First-principles data

Within r2SCAN with a full core hole, an O atom (of a hydroxyl; neighbours Zn at 2.03 Å (which has 4 O), In at 2.19 Å (5 O), Zn at 2.42 Å (5 O); H at 0.977 Å; 0.98 Å from the defect) at interstitial H (charge +1; as a hydroxyl; nearest metals Ga at 2.3 Å, Zn at 2.5 Å, Zn at 2.5 Å, In at 2.6 Å and Zn at 2.7 Å) in non-crystalline InGaZnO4 (broadening = 1 eV, energy calibrated to expt. ZnO peak) (remark: such values missed their lab check; a learned potential made the glass) is found to have a photon energy at which the O K-edge absorption cross section first reaches 0.25 Mb of 533.26 eV, an E_centroid (O K-edge XAS, 528–548 eV) of 539.06 eV, an E_peak (O K-edge XAS, peak 1 of 2) of 536.1 eV and an absorption peak position E_peak at the O K edge (peak 2 of 2) of 538.4 eV.